DFT results

r²SCAN run on Mo at the [1-10]-tilt Σ11 (113) symmetric grain boundary in fcc Ir, 1.17 solute atoms/nm² (remark: this method missed its lab check; the solute's site lies off the boundary plane) finished: segregation energy at the most stable site, relative to the most stable site in bulk Ir (negative = bound) = -0.04 eV
r²SCAN with semicore states run on amorphous InGaZnO4, Zn atom (bonded to 4 O at 1.90 to 2.10 Å), undefected host, quenched structure no. 3 (remark: such values missed their lab check; a learned potential made the glass) finished: ⁶⁷Zn quadrupolar coupling constant C_Q = -21.6 MHz
HSE06 on r²SCAN+rVV10 geometries run on La,Ta-codoped polar orthorhombic Hf0.5Zr0.5O2 (Pca2₁) with 6.25% La and 6.25% Ta on the cation sites, stress-free, single Hf14Zr14La2Ta2O64 special quasirandom structure, collective polarization reversal through the Pbcm intermediate with oxygen crossing the cation planes finished: computed E_g (at the transition state) = 5.14 eV
HSE run on Y-doped wurtzite GaN with Y on 4.17% of cation sites, fully relaxed Ga46Y2N48 supercell, one special quasi-random structure (remark: the same calculation in r2SCAN+rVV10 missed its lab check) finished: optical dielectric constant normal to the c-axis = 5.17, electronic dielectric constant along [0001] = 5.30
r²SCAN-D4//ωB97X-D3(BJ) run on gas-phase electron-impact dissociative ionization e + WBr4 → WBr3⁺ + Br + 2e (remark: not checked against measurements; a ground state's spin is unsure) finished: thermochemical threshold E_th(0 K) = 11.28 eV
HSE06 ΔSCF on r²SCAN+rVV10 geometries run on gaseous tetramethylethylenediamine (tmeda), C atom (bonded to 2 H, N and C; one of 2 alike), isolated molecular species finished: C 1s core-electron binding energy (CEBE) relative to vacuum after calibration to a single measured line = 291.01 eV, C 1s chemical shift referenced to the carbon atom bonded to 4 H in the free CH4 molecule = 0.17 eV
LAK ΔSCF on r²SCAN geometries run on amorphous mixed oxide of indium, gallium and zinc in the atomic proportions 2:1:1, O atom (neighbours Zn at 1.91 Å (which has 4 O), Zn at 1.98 Å (4 O), In at 2.20 Å (5 O), In at 2.39 Å (6 O); 2.67 Å from the defect) at an O vacancy (charge +2; the missing O was bonded to 3 In and 1 Zn; nearest metals In at 2.2 Å, In at 2.6 Å, Zn at 2.7 Å, In at 2.7 Å and In at 3.3 Å) (remark: not checked against measurements; a learned potential made the glass; includes a lasting rearrangement of the glass; without the cell's charged background, about 0.2 eV higher per unit of positive charge) finished: core-electron binding energy shift ΔCEBE of O 1s from the O mean in the defect-free film = 0.31 eV
RPBE on r²SCAN geometries run on Si(100)-(2×1), with one H on each dimer atom, then modified (H replaced by Cl: 0.8 per nm²), recoil ejection of SiCl from the surface, kick along the outward normal to the group SiCl as a whole, which has 3 Si-Si bonds to the surface and whose Si lies 1.94 Å below the highest atom, 1.18 nm² cell at 0 K (remark: the same calculation in r2SCAN missed its lab check on differences between elements' cohesive energies) finished: unrelaxed removal energy of neutral SiCl (all atoms fixed) = 5.67 eV
transition-state theory on rev-vdW-DF2//r²SCAN+rVV10 run on clean W(110) surface, reaction Hf(MeCp)2Me(OMe) → C14H19HfO* + H* (by C-H scission; Hf(MeCp)2Me(OMe) = methoxo(methyl)bis(methylcyclopentadienyl)hafnium) at a full inhibitor layer of aniline (bound by aniline → C6H6N* + ½ H2; 2.0 per nm²), A = 1.48 nm², P = 10 Pa (remark: not checked against measurements; assumes that the H is carried off; with estimated vibrations) finished: log₁₀ of the net reaction rate per surface site (s⁻¹) at 150 °C, side reactions ignored = -0.4, log₁₀ of the net reaction rate per surface site (s⁻¹) at 250 °C, side reactions ignored = -1.2, log₁₀ of the net reaction rate per surface site (s⁻¹) at 350 °C, side reactions ignored = -1.7
harmonic transition-state theory on rev-vdW-DF2 run on reaction MoCl* → Mo* + Cl* on Mo(321) precovered with 7.2 Cl per nm², in-plane cell area 1.11 nm² (remark: this method missed its lab check on clean surfaces' barriers; the layer rearranges into a higher form than its reference, and a lower one may exist; an adsorbed state may be short-lived; the barrier may be far too high, as the path may not begin at the reactant's lowest pose; the saddle has no imaginary mode on a rigid slab; may be too fast, as any rise to the separated fragments isn't counted) finished: log10(k_f/s⁻¹) at 200 °C = 2.5, log10(k_f/s⁻¹) at 300 °C = 4.3, log10(k_f/s⁻¹) at 400 °C = 5.5
optB88-vdW//rev-vdW-DF2 run on surface reaction CHCHCHCHCH(ads) + O(ads) → CHCHCHCHC(ads) + OH(ads) on Ru(0001) (remark: not checked against measurements) finished: ΔE_r (each adsorbed species calculated separately) = 0.23 eV
HSE run on N occupying the oxygen site in amorphous 3:1:1 In-Ga-Zn oxide, avg. over sites (remark: a learned potential made the glass; not checked against measurements, and a related check on crystals missed) finished: energy change on filling the oxygen vacancy from ½N2 (charge 0 before and -1 after, Fermi level at the conduction band edge, negative if favourable) = 0.80 eV
DD-PBE0 run on molecule of O2 occupying an interstice in an amorphous oxide of In and Zn in the atomic ratio 1:3, void-adjacent site average (remark: a learned potential made the glass; not checked against measurements, and a related check on crystals missed) finished: (0/2-) charge transition level below the CBM = 0.84 eV, (0/-) charge transition level below the CBM = 1.07 eV, (-/2-) charge transition level below the CBM = 0.61 eV
r²SCAN on r²SCAN+rVV10 geometries run on M-phase (P21/c) HfO2 (-101) film with 10 layers of metal ions and vacuum on both sides, without adsorbed species (remark: not checked against measurements) finished: surface energy per unit area (mean of both faces) = 1.61 J/m², excess energy over the monoclinic bulk crystal (space group P21/c) = 349.7 meV per cation, magnitude of the vacuum-level offset between the two faces = 0.01 eV
scalar-relativistic CCSD(T) run on isolated neutral P–As diatomic system, zero of energy at infinitely separated atoms, lowest electronic state obtained (remark: not checked against measurements) finished: interaction potential at an internuclear distance of 0.2 Å = 9358.7 eV, interaction potential at an internuclear distance of 0.25 Å = 5831.3 eV, interaction potential at an internuclear distance of 0.3 Å = 3776.0 eV, interaction potential at an internuclear distance of 0.35 Å = 2553.8 eV, interaction potential at an internuclear distance of 0.4 Å = 1803.0 eV, interaction potential at an internuclear distance of 0.45 Å = 1322.7 eV
transition-state theory with Eckart tunneling on r²SCAN-D4//ωB97X-D3(BJ) run on gas-phase addition Ta((CH3)3CN)(N(CH3)2)3 + SiH4 → TaH(SiH3NC(CH3)3)(N(CH3)2)3 (remark: not checked against measurements; may be far slower at low pressure) finished: base-10 logarithm of the limiting high-pressure rate constant k_∞ in cm³ molecule⁻¹ s⁻¹ at 100 °C = -20.2, base-10 logarithm of the limiting high-pressure rate constant k_∞ in cm³ molecule⁻¹ s⁻¹ at 200 °C = -18.9, base-10 logarithm of the limiting high-pressure rate constant k_∞ in cm³ molecule⁻¹ s⁻¹ at 300 °C = -18.0, base-10 logarithm of the limiting high-pressure rate constant k_∞ in cm³ molecule⁻¹ s⁻¹ at 400 °C = -17.4
GGA-PBEsol run on BN [F-43m], Si on N's site, charge +2, 3 unpaired electrons (remark: its small supercell probably lowers the symmetry; from a small supercell, whose images affect the defect strongly) finished: Si-B bond length (4 nearest B atoms) = 1.88 angstrom, stretching force constant between silicon and each of its 4 nearest boron atoms = 17.2 eV/Å²
HSE06-D3(BJ)//r²SCAN+rVV10 run on adsorbate-free Ge(100) reconstructed p(2×2) with buckled dimers, reaction HfCl3* → HfCl2* + Cl* (further dissociation; following HfCl4 → HfCl3* + Cl*; the grafted Hf is bonded to two Ge of the surface), A = 1.28 nm² per surface cell (remark: not checked against measurements) finished: activation energy = 1.74 eV
ωB97M-V//r²SCAN+rVV10 run on CO2 adsorbed on dried amorphous SiO2, with strained, exposed Si and 1.4 free OH per nm², coverage 0.69 per nm², intact (remark: the same calculation in r2SCAN+rVV10 missed its lab check; one small patch, and a learned potential made the glass; the surface is metastable, as it has a lower form; at best metastable, as a reacted form is lower in r2SCAN+rVV10) finished: ΔE_ads (negative means binding) = -0.38 eV
ωB97M-V without VV10//ωB97X-D3(BJ) run on gaseous Ru(O)H, name: hydridooxoruthenium finished: μ = 3.61 D
r²SCAN + SOC + Boltzmann transport with a constant mean free path run on rhombohedral Li3Ga2 [R-3m, #166], geometry optimized at the r²SCAN level (remark: not checked against measurements) finished: transverse ordinary magnetoresistance Δρ/ρ_0 (three-axis mean, B × mean free path = 100 T·nm) = 0.73 %, transverse ordinary magnetoresistance Δρ/ρ_0 (three-axis mean, B × mean free path = 1000 T·nm) = 18 %, longitudinal orbital MR ratio [ρ(B) − ρ(0)]/ρ(0) at Bℓ = 100 T nm, three-axis mean = 0.28 %, longitudinal orbital MR ratio [ρ(B) − ρ(0)]/ρ(0) at Bℓ = 1000 T nm, three-axis mean = 13 %
r²SCAN run on rhombohedral LaIr3 [R-3m, #166] finished: a_hex = 5.386 angstrom, lattice parameter c (hexagonal setting) = 26.571 angstrom
PBE0-D3(BJ) run on gas-phase reaction Ti(OMe)4(AsH3) → Ti(OMe)4 + AsH3 (remark: a ligand is only loosely held) finished: reactant Ti-As distance to the leaving group = 3.836 angstrom, overall Wiberg-Mayer bond order between the leaving ligand and the rest of the complex = 0.02, net Bader charge on the leaving group in the reactant = 0.01 e, non-ZPE-corrected dissociation energy to fragments in their unrelaxed geometries = 17 kJ/mol
RPBE ΔSCF on r²SCAN+rVV10 geometries run on clean Ta(110) surface, Cl atom (bonded to 3 Ta of the surface; Cl-surface Ta 2.52 to 2.72 Å) of reacted AlCl3 (split into Al (on Ta) and 3 × Cl (on Ta)), surface coverage 0.81 nm⁻² (remark: not checked against measurements; other products may be lower) finished: BE(Cl 2p3/2) + Φ(adsorbate-free surface) − BE(Cl 2p3/2, Cl bonded to Al in AlCl3 gas) = -1.77 eV
ωB97X-D3(BJ) run on gaseous ZrCl4(NH3), name: amminetetrachlorozirconium finished: zero-point energy = 1.203 eV
r²SCAN+rVV10 run on unsupported (001) nanosheet comprising 12 cationic layers of orthorhombic Pca21-ZrO2, c as the polar axis, unpassivated, surface polarity assigned as cleaved (remark: not checked against measurements; the film left that phase as it relaxed, and what it became depends on the search) finished: surface excess energy per unit area relative to the parent crystal, averaged over both sides = 2.040 J/m², excess energy over the monoclinic bulk crystal (space group P21/c) = 317.9 meV per cation, difference in vacuum energy level, positively poled face minus negatively poled face = -0.01 eV
r²SCAN + T-matrix and Boltzmann transport run on cubic AlSb [F-43m, #216], point defect Si_{Al}, [defect] = 1×10²⁰ cm⁻³, q = +1, ignoring scattering from mobile carriers (remark: this method missed its lab check on dopants that give free carriers; the defect's scattering is probably a little low) finished: κ_L (300 K, defect IFC perturbation only) = 48.0 W m-1 K-1
r²SCAN+rVV10 run on brookite-type TiO2 with 1 Pb on the Ti sublattice and 1 vacancy on the O sublattice per 8 formula units, minimum-energy configuration among those examined, at zero applied stress (remark: this method missed its lab check; the rutile cell is partly reconstructed; the brookite cell is partly reconstructed; these methods wrongly put other TiO2 phases below rutile; the brookite cell's phonons weren't tested) finished: ΔE vs. rutile = -8.0 meV per formula unit
r²SCAN with half a core hole run on amorphous In2O3, O atom (neighbours In at 2.09 Å (which has 6 O), In at 2.09 Å (5 O), In at 2.23 Å (5 O); 3.59 Å from the defect) at an O vacancy (charge +2; the missing O was bonded to 3 In; nearest metals In at 2.5 Å, In at 2.9 Å, In at 3.2 Å, In at 3.6 Å and In at 3.8 Å), convolved with a 1 eV broadening function, energies calibrated on the observed peak of ZnO (remark: not checked against measurements; a learned potential made the glass; includes a lasting rearrangement of the glass) finished: oxygen K-edge photoabsorption cross section at peak 1 of 4 = 1.23 Mb, O K-edge XANES peak height (absolute cross section, 2nd of 4 peaks) = 0.74 Mb, O K-edge XAS peak height (absolute cross section, 3rd of 4 peaks) = 0.72 Mb, cross section at the 4th of 4 maxima in the O K-edge XANES = 0.44 Mb
r²SCAN run on Cu [Fm-3m], Au on Cu's site at the intrinsic stacking fault on (111) (remark: not checked against measurements) finished: E_seg at the site nearest the fault plane, negative for binding = -0.012 eV
r²SCAN ΔSCF on HSE06 geometries run on orthorhombic Hf0.5Zr0.5O2(100) film on an amorphous SiO2 substrate, O atom (bonded to 2 Hf at 2.05 to 2.13 Å and 1 Zr at 2.13 Å; 2.7 Å from the defect's centre; 5.6 Å into the orthorhombic Hf0.5Zr0.5O2 from the interface) at an O vacancy (charge 0; 3.0 Å into the orthorhombic Hf0.5Zr0.5O2 from the interface) in a stack (remark: atoms' shifts narrowly missed their lab check; one small model of the interface; the alloy is an ordered stand-in) finished: O 1s core-level shift relative to the same atom in the defect-free structure = -0.01 eV
ωB97M(2)//PBE0-D3(BJ) run on gas-phase reaction Sb(SiMe3)3 + H2O → Sb(SiMe3)2(OH) + SiHMe3 (remark: not checked against measurements) finished: heat of reaction at 298 K (ΔH, negative if exothermic) = 61.2 kJ/mol